Formula	Space group	Case	Functional	Result
HfNbGe	I4/mmm	-	DFT (PBEsol)	net magnetic moment μ 0.00 Bohr magnetons per atom
BaZnBiAs	I4/mmm	(1 1 4) surface plane	DFT (r2SCAN)	E_vac − EF 3.14 eV
Sc4Sb3S	Cmmm	-	DFT (PBEsol)	net magnetic moment μ 0.00 Bohr magnetons per atom
Mn3Co4Ga	Im-3m	-	DFT (r2SCAN)	B0 201 GPa